Computed values

Task: estimate the DFT-PBEsol result for GaAlB3N5 (space group R3m, rhombohedral).
Answer: CBM effective mass 0.44 mₑ